{"compound": "ordered inverse spinel zinc orthotitanate", "method": "DFT-PBEsol", "electron effective mass [m_e]": 1.51}
{"compound": "NaScSn2O6", "space_group": "R3", "method": "DFT-HSE06", "electron effective mass [m_e]": 0.38}
{"compound": "C10H9BrClNO2", "space_group": "P21", "system": "under an applied pressure of 4 GPa", "method": "HSE06+D3", "electron effective mass [m_e]": 2.42}
{"compound": "Hg2GaAlCl4", "space_group": "Cm", "method": "DFT-r2SCAN", "electron effective mass [m_e]": 0.60}
{"compound": "BaBiCuS3", "space_group": "Cmcm", "method": "DFT-r2SCAN", "remark": "doubtful", "electron effective mass [m_e]": 0.39}
{"compound": "Sn2TiO4", "space_group": "P42/mbc", "method": "DFT-PBEsol", "electron effective mass [m_e]": 1.22}
{"compound": "HgInTeI", "space_group": "P3m1", "system": "+0.8% isotropic strain within the (0001) plane", "method": "HSE06+D3", "electron effective mass [m_e]": 0.14}
{"compound": "C6N6O3", "space_group": "P21", "method": "DFT (LDA)", "electron effective mass [m_e]": 2.59}